DFT results

According to PBE+D3(BJ), SnTiS4 (space group #164) (ε_biax = +2.4% in the (0001) plane) has a strain normal to the (0001) plane of -1.600 %.
According to PBEsol, Sn2Cu5Ag4Sb (space group #8) has a shortest distance from Sb to its first shell of neighbours of 2.735 Å and a longest distance from Sb to its first shell of neighbours of 2.956 Å.
At the PBE level, AuTe2Cl (space group #63) (pressurized to 0.5 GPa) (remark: doubtful) shows a density of states within about 0.2 eV of the Fermi level of 0.100 states/eV per atom.
According to LDA, Bi2Zn3S2Cl8 (space group #12) has a lowest optical phonon at the zone centre (negative if imaginary) of -29.59 cm⁻¹.